DFT results

1. zirconium interstitial in amorphous W<sub>39</sub>Si<sub>23</sub>N<sub>38</sub>, relaxed from the largest voids, site-averaged: RPBE on r²SCAN geometries (remark: the same calculation in r2SCAN missed its lab check; a learned potential made the glass; the glass settled further at some sites; single hops understate the barrier to diffusion) migration barrier of the lowest-energy single hop, relative to its starting site 1.79 eV, insertion energy at the transition state of the easiest hop, with respect to bulk Zr 0.09 eV
2. beryllium interstitial in amorphous TiN, relaxed from the largest voids, site-averaged: PBEsol on r²SCAN geometries (remark: the same calculation in r2SCAN missed its lab check; a learned potential made the glass; single hops understate the barrier to diffusion) migration barrier of the lowest-energy single hop, relative to its starting site 1.12 eV, insertion energy at the transition state of the easiest hop, with respect to bulk Be 0.64 eV
3. palladium interstitial in amorphous TaB<sub>2</sub>, relaxed from the largest voids, site-averaged: PBEsol on r²SCAN geometries (remark: the same calculation in r2SCAN missed its lab check; a learned potential made the glass; other atoms move most in some hops; the glass settled further at some sites; single hops understate the barrier to diffusion) migration barrier of the lowest-energy single hop, relative to its starting site 2.03 eV, insertion energy at the transition state of the easiest hop, with respect to bulk Pd 2.45 eV
4. an extra Li atom in amorphous Ti38B25N37, relaxed from the largest voids, mean over sites: PBEsol on r²SCAN geometries (remark: the same calculation in r2SCAN missed its lab check; a learned potential made the glass; other atoms move most in some hops; single hops understate the barrier to diffusion) migration barrier of the lowest-energy single hop, relative to its starting site 1.29 eV, insertion energy at the transition state of the easiest hop, with respect to bulk Li 0.34 eV
5. zirconium interstitial in amorphous Ru<sub>80</sub>P<sub>20</sub>, relaxed from the largest voids, site-averaged: r²SCAN (remark: this method missed its lab check; a learned potential made the glass; other atoms move most in some hops; single hops understate the barrier to diffusion) migration barrier of the lowest-energy single hop, relative to its starting site 2.15 eV
6. zirconium interstitial in amorphous NbN, relaxed from the largest voids, site-averaged: RPBE on r²SCAN geometries (remark: the same calculation in r2SCAN missed its lab check; a learned potential made the glass; other atoms move most in some hops; single hops understate the barrier to diffusion) migration barrier of the lowest-energy single hop, relative to its starting site 1.83 eV
7. yttrium interstitial in amorphous Ti<sub>35</sub>Al<sub>15</sub>N<sub>50</sub>, relaxed from the largest voids, site-averaged: r²SCAN (remark: this method missed its lab check; a learned potential made the glass; the glass settled further at some sites; other atoms move most in some hops; single hops understate the barrier to diffusion) migration barrier of the lowest-energy single hop, relative to its starting site 1.94 eV, insertion energy at the transition state of the easiest hop, with respect to bulk Y 0.74 eV
8. gold interstitial in amorphous Pd<sub>80</sub>Si<sub>20</sub>, relaxed from the largest voids, site-averaged: r²SCAN (remark: this method missed its lab check; a learned potential made the glass; other atoms move most in some hops; single hops understate the barrier to diffusion) migration barrier of the lowest-energy single hop, relative to its starting site 0.75 eV
9. niobium interstitial in amorphous TaC, relaxed from the largest voids, site-averaged: PBEsol on r²SCAN geometries (remark: the same calculation in r2SCAN missed its lab check; a learned potential made the glass; the glass settled further at some sites; other atoms move most in some hops; single hops understate the barrier to diffusion) migration barrier of the lowest-energy single hop, relative to its starting site 2.26 eV
10. lanthanum interstitial in amorphous Ta<sub>39</sub>Al<sub>14</sub>N<sub>47</sub>, relaxed from the largest voids, site-averaged: PBEsol on r²SCAN geometries (remark: the same calculation in r2SCAN missed its lab check; a learned potential made the glass; other atoms move most in some hops; single hops understate the barrier to diffusion) migration barrier of the lowest-energy single hop, relative to its starting site 2.37 eV, insertion energy at the transition state of the easiest hop, with respect to bulk La 2.42 eV
11. niobium interstitial in amorphous Ir<sub>45</sub>Ta<sub>55</sub>, relaxed from the largest voids, site-averaged: r²SCAN (remark: this method missed its lab check; a learned potential made the glass; single hops understate the barrier to diffusion) migration barrier of the lowest-energy single hop, relative to its starting site 1.91 eV
12. indium interstitial in amorphous Ru<sub>72</sub>B<sub>28</sub>, relaxed from the largest voids, site-averaged: r²SCAN (remark: this method missed its lab check; a learned potential made the glass; other atoms move most in some hops; single hops understate the barrier to diffusion) migration barrier of the lowest-energy single hop, relative to its starting site 2.06 eV